Crystal  Case  Method  Remark  ΔE vs. bulk rutile (P42/mnm) [meV per cation]  Total energy of the uncleaved crystal relative to that of bulk rutile (space group P42/mnm) [meV per cation]
a free-standing (001) film of 4 cation layers cut from anatase (I41/amd) TiO2  bare  r2SCAN+rVV10  not checked against measurements; these methods wrongly put other TiO2 phases below rutile  599.5  -4.3